Cu4Al3 (space group C2/m) / PBEsol / density of electronic states g(E) within roughly 0.2 eV on either side of the Fermi level 0.274 states/eV per atom / total energy with respect to the Immm structure 17.32 meV atom⁻¹
NiSbSn (space group R-3m, rhombohedral) / r2SCAN / density of electronic states g(E) within roughly 0.2 eV on either side of the Fermi level 0.483 states/eV per atom
NiSe2 (space group C2/m, monoclinic), +1.2% biaxial strain in the (001) plane / r2SCAN / density of electronic states g(E) within roughly 0.2 eV on either side of the Fermi level 0.533 states/eV per atom / E_strain 2.519 meV atom⁻¹ / average in-plane stress (tensile positive) 1.823 GPa
K2RuF6 (space group P-3m1, trigonal) / mBEEF / density of electronic states g(E) within roughly 0.2 eV on either side of the Fermi level 0.587 states/eV per atom / near-EF spin polarization -100 % / largest on-site spin moment 1.579 μB
BaPd2Zn5 (space group Immm, orthorhombic) / WC / density of electronic states g(E) within roughly 0.2 eV on either side of the Fermi level 0.443 states/eV per atom
Au2Nb2SeS5 (space group Cm, monoclinic) / WC / density of electronic states g(E) within roughly 0.2 eV on either side of the Fermi level 0.054 states/eV per atom
ZrTa7 (space group P4/mmm, tetragonal) / PBEsol / density of electronic states g(E) within roughly 0.2 eV on either side of the Fermi level 1.489 states/eV per atom
AgSn2Se3 (space group Immm, orthorhombic), +1% biaxial strain in the (001) plane / MS0 / density of electronic states g(E) within roughly 0.2 eV on either side of the Fermi level 0.348 states/eV per atom
Mg3NiAu2 (space group P4/mmm, tetragonal) / HSE06 / density of electronic states g(E) within roughly 0.2 eV on either side of the Fermi level 0.270 states/eV per atom
SnCN2 (space group P6_3/mmc, hexagonal) / WC / density of electronic states g(E) within roughly 0.2 eV on either side of the Fermi level 0.044 states/eV per atom
MgCd2Sn2O5 (space group Cm, monoclinic), on the lattice of MgCd2Zn2O5 / LDA / density of electronic states g(E) within roughly 0.2 eV on either side of the Fermi level 0.109 states/eV per atom
Pt3Ir2Co5 (space group P3m1, trigonal), +2.25% biaxial strain in the (0001) plane / r2SCAN / density of electronic states g(E) within roughly 0.2 eV on either side of the Fermi level 0.956 states/eV per atom / near-EF spin polarization -36.73 % / largest on-site spin moment 2.078 μB / average in-plane stress (tensile positive) 8.782 GPa
NbCu7 (space group Fm-3m, cubic), on the lattice of NbCo7 / OFR2 / density of electronic states g(E) within roughly 0.2 eV on either side of the Fermi level 0.920 states/eV per atom
LaYCo2CSi2 (space group Cm) / PBEsol / density of electronic states g(E) within roughly 0.2 eV on either side of the Fermi level 0.666 states/eV per atom
Ca2SrCuO4 (space group Cmmm, orthorhombic), on the lattice of Ca2CdCuO4 / PBEsol / density of electronic states g(E) within roughly 0.2 eV on either side of the Fermi level 0.158 states/eV per atom
Ti5WRu4 (space group P4/mmm), at 8 GPa / vdW-DF3-opt1 / density of electronic states g(E) within roughly 0.2 eV on either side of the Fermi level 0.482 states/eV per atom
Rh5Co (space group P-3m1, trigonal), +1% biaxial strain in the (0001) plane / HSE06 / density of electronic states g(E) within roughly 0.2 eV on either side of the Fermi level 0.733 states/eV per atom / near-EF spin polarization -11.57 % / largest on-site spin moment 2.332 μB
YSb (space group P4/mmm, tetragonal) / HSE06 (remark: doubtful: it relaxed to a cell whose proportions differ from the given one's by over 8%) / density of electronic states g(E) within roughly 0.2 eV on either side of the Fermi level 0.342 states/eV per atom / mean Fermi velocity ⟨vF⟩ 4.761 10⁵ m/s
FeRh2Al3 (space group P4/mmm, tetragonal), +1.8% shear strain between [100] and [001] / OFR2 / density of electronic states g(E) within roughly 0.2 eV on either side of the Fermi level 0.442 states/eV per atom / E_strain 1.698 meV atom⁻¹ / σ_shear 2.390 GPa
Au2Ag2Ga (space group P4/mbm, tetragonal), -3% uniaxial strain along [110] / PBEsol / density of electronic states g(E) within roughly 0.2 eV on either side of the Fermi level 0.317 states/eV per atom
Co3Pt4Cu (space group P4/mmm, tetragonal) / r²SCAN+rVV10 / density of electronic states g(E) within roughly 0.2 eV on either side of the Fermi level 0.677 states/eV per atom / near-EF spin polarization -54.48 % / largest on-site spin moment 2.185 μB
Nb6AlPb (space group Pm-3, cubic) / r2SCAN / density of electronic states g(E) within roughly 0.2 eV on either side of the Fermi level 1.344 states/eV per atom
AgAu2InBi2 (space group P-4m2) / HSE06 / density of electronic states g(E) within roughly 0.2 eV on either side of the Fermi level 0.289 states/eV per atom
Gd2B3C2 (space group Cmmm, orthorhombic) / HSE06 / density of electronic states g(E) within roughly 0.2 eV on either side of the Fermi level 0.216 states/eV per atom / near-EF spin polarization 13.36 % / largest on-site spin moment 7.058 μB